{"compound": "ordered AlSb0.5As0.5", "space_group": "P-4m2", "system": "calcium-for-aluminum substitution, alloy with an ordered atomic arrangement", "method": "r²SCAN+rVV10 with HSE06 band edges", "remark": "a further charge may be stable; this method missed its lab check", "highest stable charge [e]": 0.00, "lowest stable charge [e]": -1}
{"compound": "NNb", "space_group": "P-6m2", "system": "rhodium-for-nitrogen substitution", "method": "DFT-r2SCAN", "remark": "not checked against measurements", "solution energy (against bulk Rh and N2) [eV]": 8.86}
{"compound": "the second transition state in the aqueous cleavage of the Si-C bond of Si(OH)3-CH3 (a cluster model of a low-k organosilicate) by OH⁻", "system": "4 further explicit waters, etchant at 1 mol/L, associative path; at this point: Si-C breaks and H transfer", "method": "ωB97M-V/SMD//B3LYP-D4", "Si-C Wiberg bond order (bond to the leaving group)": 0.19, "intrinsic atomic orbital charge on the central Si [e]": 1.88, "intrinsic atomic orbital charge on the leaving C [e]": -1.07}
{"compound": "interstitial F at the coincidence interface of Si-terminated CoSi2(111) with two sheets of graphene", "system": "solute density one per 1.10 nm², 3:7 coincidence cell, 10.9° rotation, graphene strained by 0.1% and 0.1%", "method": "r²SCAN+rVV10", "remark": "not checked against measurements; an idealized interface, with no sites tried inside the graphene", "segregation energy from its most stable form, which pushes one Co off its site into an interstice, in bulk CoSi2 (negative if bound) (most stable site) [eV]": -2.67}
{"compound": "alpha-Al2O3", "system": "silicon-zinc pair (Si_Al–Zn_Al), charge -1, spin 1/2, about C1 symmetry, nucleus: Si with 3 O at 1.68 to 1.74 Å, part of the defect and with the most spin", "method": "DD-PBE0 on HSE06 geometries", "remark": "this charge is never the stable one; the isotropic part lacks core polarization", "isotropic ²⁹Si hyperfine coupling a [MHz]": -2546, "axial ²⁹Si hyperfine coupling b (A∥ = a + 2b) [MHz]": -48.9}
{"compound": "short-circuited Ir(111)/wurtzite Ga0.67Sc0.33N(0001)/Ir(111) capacitor", "system": "8 cation planes thick, ordered alloy with zigzag chains of the rarer cation, fcc Ir strained to fit the film, abrupt single-domain model, at the interface the polarization points away from", "method": "r²SCAN+rVV10", "remark": "not checked against measurements", "distance from the film's outermost cations to the electrode's first plane [Å]": 2.62, "buckling of the electrode's first plane [Å]": 0.27, "Bader charge of the nearer half of the electrode [e/nm²]": 1.58, "mean Bader charge of the film's outermost N [e]": -1.44, "greatest height of the film's N beyond its outermost cations [Å]": 0.83}
{"compound": "O vacancy with added F near the amorphous La2O3/amorphous SiO2 interface", "system": "6.1 Å from interface 1 on the amorphous La2O3 side", "method": "HISS", "remark": "one site in one model; a metastable level in HSE06; includes a wider rearrangement of the stack; the same calculation in HSE06 missed its lab check", "transition level above valence band of amorphous La2O3 (+2/+1) [eV]": 1.24}
{"compound": "parallel bilayer of Bi2Te3 in AbCaB CaBcA stacking", "system": "stacking order: bottom → top, anions: uppercase", "method": "DFT (LDA)", "remark": "not checked against measurements", "interlayer spacing between the facing atomic planes [Å]": 2.555, "interlayer shear mode of rigid layers [cm-1]": 18.0, "interlayer breathing mode of rigid layers [cm-1]": 22.8}
{"compound": "the reaction NiCp(NO)* → Ni(NO)* + (Cp)* on Si-terminated NiSi2(111) precovered with 2.6 N(CH3)2 per nm²", "system": "1.15 nm² cell", "method": "harmonic transition-state theory on optB88-vdW//rev-vdW-DF2", "remark": "the same calculation in rev-vdW-DF2 missed its lab check on clean surfaces' barriers; may be too fast, as any rise to the separated fragments isn't counted", "log10 of the forward rate constant in s⁻¹ (200 °C)": 8.5, "log10 of the forward rate constant in s⁻¹ (300 °C)": 9.2, "log10 of the forward rate constant in s⁻¹ (400 °C)": 9.8, "log10 of the reaction probability per collision from the gas (300 °C, if the layer doesn't block it)": 0.0}
{"compound": "Co_Sc at the Al3Sc(111)//Ru(0001) CSL interface", "system": "area per solute 0.87 nm², surface cell ratio 3:13, relative rotation 16.1°, residual Ru strain 2.7% / 2.7%", "method": "DFT-PBEsol", "remark": "not checked against measurements; an idealized interface, with no sites tried inside the Ru", "segregation energy from a substitutional site in bulk Al3Sc (negative if bound) (most stable site) [eV]": -1.39}
{"compound": "non-crystalline Al2O3 layer over a non-crystalline InGaZnO4 underlayer", "system": "Ga atom (bonded to 3 O at 1.88 to 2.10 Å and 1 Zn at 2.46 Å; 1.4 Å from the defect's centre; 2.7 Å into the amorphous InGaZnO4 from the interface) at an O vacancy (charge 0; 3.9 Å into the amorphous InGaZnO4 from the interface) in a stack", "method": "DFT-HSE06", "remark": "one small model of the interface; includes a wider rearrangement of the stack", "intrinsic-atomic-orbital (IAO) charge of Ga (ground state) [e]": 0.40}
{"compound": "conversion of adsorbed NiCl2 and adsorbed aluminum into adsorbed AlCl and adsorbed NiCl on Ni(111)", "method": "harmonic transition-state theory on optB88-vdW//rev-vdW-DF2", "remark": "the same calculation in rev-vdW-DF2 missed its lab check on barriers; the saddle is only one stage's, and another may be higher; DFT didn't follow the whole path", "log10 of the backward rate constant in s⁻¹ (300 °C, per site at unit coverages)": 8.8}